Calculated properties

With HSE06, we obtain for ordered Cd0.4Mg0.6S0.4Te0.6 (No. 160) ((0001) in-plane biaxial strain of +2%) a theoretical min. direct gap of 1.563 eV, an E_strain of 5.638 meV per atom and a direction-averaged in-plane stress σ_ip (positive for tension) of 1.475 GPa.
Calculations on KLiBeTe2 (P3m1) with LDA+U yield a theoretical min. direct gap of 1.696 eV.
With DD-RSH-CAM+SOC, we obtain for InSbF6 (C2/m) a theoretical min. direct gap of 7.099 eV.
With r²SCAN, we obtain for pyrochlore Ta2Cd2O7 a theoretical min. direct gap of 3.084 eV.
With B3LYP, we obtain for Mg4ZnO5 (Immm) (at 4 GPa) a theoretical min. direct gap of 6.093 eV.
Calculations on ordered Sr0.75Ca0.25Se2 (No. 3) (+2.4% [001] uniaxial strain) with HSE06 yield a theoretical min. direct gap of 1.437 eV, an E_strain of 1.468 meV per atom and a longitudinal stress in uniaxial tension (+) or compression (−) of 0.671 GPa.
With EV93, we obtain for CdPb2HgS3Se (Pm) a theoretical min. direct gap of 1.886 eV.
Calculations on Zn7SeTe6 (No. 160) with HSE06 yield a theoretical min. direct gap of 1.699 eV.